First-principles data

Within PBE, Sr₂RuNbO₆ in P4/mmm ((001) in-plane biaxial strain of -4.5%, no out-of-plane cell relaxation) is found to have a mean in-plane stress, positive in tension of -25.40 GPa.
Within PBE, Ba₂ZrTiO₆ in P4/mmm (under biaxial strain of -2.4% in the (110) plane) is found to have a mean in-plane stress, positive in tension of -8.629 GPa.
Within PBE, Ge2SiN4 in P21/m (-1.5% biaxial strain in the (001) plane) is found to have a mean in-plane stress, positive in tension of -5.813 GPa.
Within PBE, SbTe₄ in P4/mcc (under biaxial strain of -0.75% in the (001) plane) is found to have a mean in-plane stress, positive in tension of -0.583 GPa.
Within r2SCAN, Na₂Hf₃Cl₈ in R3m (under biaxial strain of +4.5% in the (11-20) plane) is found to have a mean in-plane stress, positive in tension of 2.734 GPa.
Within rigid-ion Morse (force field), GeSiO₄ in I-4 ((110) in-plane biaxial strain of +2.4%, no out-of-plane cell relaxation) (remark: doubtful) is found to have a mean in-plane stress, positive in tension of 5.707 GPa.
Within PBEsol, Si₄Ge₃Sn in Pm ((001) in-plane biaxial strain of +2%, no out-of-plane cell relaxation) is found to have a mean in-plane stress, positive in tension of 3.448 GPa.
Hf₃ZrSi₄S₄ in I4mm (under biaxial strain of -0.8% in the (100) plane) was studied in PBE, where its mean in-plane stress, positive in tension equals -2.410 GPa.
AuNiPdSn in P3m1 (-2% biaxial strain in the (11-20) plane) was studied in PBEsol, where its mean in-plane stress, positive in tension equals -2.145 GPa.
Within r2SCAN, ScAl₃O₆ in Cm (under biaxial strain of +3.6% in the (100) plane) is found to have a mean in-plane stress, positive in tension of 10.71 GPa.
Cs₂Sn₂Br₃I₃ in Pmmm (under biaxial strain of +1.5% in the (001) plane) was studied in PBE, where its mean in-plane stress, positive in tension equals 0.616 GPa.
SnZnS2 in R3m (-2.4% biaxial strain in the (0001) plane) was studied in rev-vdW-DF2 (remark: doubtful), where its mean in-plane stress, positive in tension equals -2.787 GPa.
InCu7O4 in C2/m (+2.25% biaxial strain in the (001) plane, other dimensions held) was studied in r2SCAN, where its mean in-plane stress, positive in tension equals 3.872 GPa.
Within PBE, Cu₂HgSiSe₄ in I-4 (under biaxial strain of -0.8% in the (001) plane) (remark: doubtful) is found to have a mean in-plane stress, positive in tension of -0.561 GPa.
Within rev-vdW-DF2, PdSeS in Pca2₁ (under biaxial strain of -1.5% in the (010) plane) is found to have a mean in-plane stress, positive in tension of -1.804 GPa.
Within r2SCAN, LaLuAl₂O₆ in R32 (under biaxial strain of -2.4% in the (0001) plane) is found to have a mean in-plane stress, positive in tension of -13.12 GPa.